ScZn3InO6 (No. 160), aluminum atom occupying a zinc lattice site (site 3 of 3), site fraction 1/9 by GGA-PBEsol -> substitution energy -2.74 eV
Hf3ZrSSe7 (No. 156) by HSE06+D3(BJ) -> computed largest energy gap near the Fermi level 1.010 eV, computed E_LUMO − E_HOMO 1.010 eV
Mg6Pd5Sn (No. 71) by PET-OMAD-S (machine-learned potential) (remark: doubtful: it relaxed to a cell whose proportions differ from the given one's by over 8%) -> formation energy per atom -0.60 eV atom⁻¹
Fe2P2O7, (010) film, approx. thickness 12 Å, Cr instead of the outermost Fe by HISS -> largest local spin magnetic moment μ_spin 3.584 μB
Cs4BiSbO5 (No. 8) by LAK -> formation energy per atom -1.64 eV atom⁻¹
Cd3Zn3STe5 (P1), neutral Zn-on-Cd antisite (site 1 of 3), 24-atom cell, from the pure elements by r²SCAN+SOC (remark: doubtful: it includes the strain energy of another functional's geometry) -> formation energy E_f 0.03 eV
AgCuAl2S4 (I-42m), (100) surface, 10.6 Å film by r²SCAN -> E_surf 1.23 J/m²
HfTi4C2N3 (I4mm), (110) surface, 6.5 Å film by GGA-PBEsol -> work function 3.21 eV